{"compound": "hexagonal YRhGeH", "space_group": "No. 187", "method": "r2SCAN", "magnetic moment [μB per atom]": 0.00}
{"compound": "orthorhombic SbF3", "space_group": "No. 41", "method": "PBE0", "theoretical lowest direct bandgap [eV]": 7.34, "density [g/cm^3]": 4.16, "expt.": "SbF3 (orthorhombic, Ama2): density = 4.38 g/cm³ (298 K)"}
{"compound": "YTcSi", "space_group": "P4/nmm", "method": "r2SCAN", "magnetic moment [μB per atom]": 0.07}
{"compound": "monoclinic ICl", "space_group": "No. 14", "method": "r2SCAN+rVV10 with independent particles and HSE06's gap, where absorption reaches 1 per μm", "remark": "by direct transitions alone, 0.20 eV above the indirect gap", "E(α = 1 μm⁻¹) [eV]": 2.89}
{"compound": "cubic Ba2MgCl6", "space_group": "No. 225", "method": "r2SCAN+rVV10", "volume [A^3/atom]": 24.9}
{"compound": "tetragonal Cs2CdH4", "space_group": "No. 139", "method": "r2SCAN+rVV10", "density [g/cm^3]": 4.61, "decomposition energy ΔE_d (compound minus competing phases) [meV per atom]": 77, "crystal binding energy relative to isolated atoms [eV per atom]": 1.95}
{"compound": "orthorhombic Mn2FeCoNi", "space_group": "No. 63", "method": "r2SCAN", "density [g/cm^3]": 7.60, "crystal binding energy relative to isolated atoms [eV per atom]": 4.26, "D(E_F) [per eV per atom]": 0.57}
{"compound": "rhombohedral CrThGeO7", "space_group": "No. 160", "method": "r2SCAN", "volume [A^3/atom]": 22.9}